Computed values

At the r²SCAN+rVV10 level, Er3NiRhSi4 [P-6] shows a volume of 18.1 A^3/atom.
At the r2SCAN meta-GGA level, HHgTi2 [#129] shows a calculated density of 8.56 g/cc, an energy relative to the most stable decomposition products of 84 meV per atom, a cohesive energy of 3.25 eV atom⁻¹ and a N(E_F) of 0.48 per eV per atom.
At the r²SCAN+rVV10 level, KLiPt3Zn2Ga3 [P4/nmm] shows a formation energy per atom of -0.50 eV atom⁻¹.
According to r²SCAN+rVV10, AsCs2NaO3 [#198] has a calculated density of 4.04 g/cc, an energy relative to the most stable decomposition products of 50 meV per atom and a cohesive energy of 3.74 eV atom⁻¹.
According to r²SCAN+rVV10, Ir3Ru2Sb5Te5 [#7] has a calculated density of 10.07 g/cc and a cohesive energy of 4.60 eV atom⁻¹.
According to HSE06 hybrid DFT, CsN10Sr5 [#65] has a calculated band gap of 0.00 eV.
According to QSGW, BaH2 [Fm-3m] has a calculated band gap of 4.44 eV.
According to r2SCAN meta-GGA, AlHg2LiO4 [#28] has a volume of 14.2 A^3/atom.
According to HSE06 hybrid DFT, AlLuMgO4 [#62] has a volume of 9.9 A^3/atom.
According to RPBE, the (112) facet of BaInPdPtTl [#129] (remark: on (112), C next to Pt, O to Ba and In) has a dissociative adsorption barrier of gas-phase CO2 (RPBE) of 0.79 eV, a RPBE energy barrier for CO2 dissociation from the molecularly adsorbed state of 1.29 eV and a transition-state energy E_TS for dissociative adsorption of CO2 with the RPBE functional of 0.79 eV.
According to r2SCAN meta-GGA, wurtzite aluminum phosphide [#186] has a modulus of elasticity in shear of 50 GPa and a Young's modulus of 126 GPa.
According to r²SCAN, with faces that a learned potential relaxed and DFT didn't, B2 ruthenium monosilicide has a 5 nm particle formation energy from slabs optimized with a machine learning potential rather than DFT of -0.433 eV atom⁻¹.
At the r²SCAN+rVV10 level, As4Be3I4Zn5 [#1] shows a net magnetic moment μ of 0.00 μB/atom.
According to DFT (PBEsol), aluminium oxyhydroxide [#12] has a calculated band gap of 4.88 eV.
At the HSE06 hybrid DFT level, BiFGe7O15 [#1] (spin-paired calculation) shows a calculated minimum direct band gap of 5.03 eV and a calculated density of 3.98 g/cc.
At the r2SCAN meta-GGA level, the (211) facet of pyrochlore Lu2Mn2O7 shows a surface energy of 1.98 J m-2.
According to r²SCAN+rVV10, Au3Ba10I17 [#11] has a volume of 40.1 A^3/atom.
According to r²SCAN+rVV10, indium(III) selenide [#8] has an energy cost of exfoliation per unit area (ΔE_exf) of 24.5 meV Å⁻² and an E_exf (no vdW term) of 9.6 meV Å⁻².
According to r²SCAN+rVV10, LuO2Rb [#166] has a calculated density of 7.52 g/cc, an energy relative to the most stable decomposition products of -128 meV per atom and a cohesive energy of 5.76 eV atom⁻¹. As measured, LuO2Rb (R-3m) has a density of 7.6 g/cm³.
According to r2SCAN meta-GGA, Cs2FO4SrTa [#129] has a net magnetic moment μ of 0.00 μB/atom.
At the r2SCAN meta-GGA level, Cu2Fe7 [#69] shows a formation energy per atom of 0.03 eV atom⁻¹.
At the r²SCAN+rVV10 level, CsMnSe2 [C2/c] shows a largest site-resolved magnetic moment of 3.49 Bohr magnetons, a volume magnetization μ_0M of 0.00 T and an E(lowest non-FM order) − E(FM) of -87 meV per magnetic atom.
According to the study of a defect (r²SCAN+rVV10, against HSE06's band edges), interstitial H in In3SnTe3I2 [P3m1] has a defect formation energy at mid-gap under the most favorable growth conditions of 1.57 eV.
According to HSE06 hybrid DFT, AlBMg2O5 [#55] has a calculated band gap of 7.36 eV.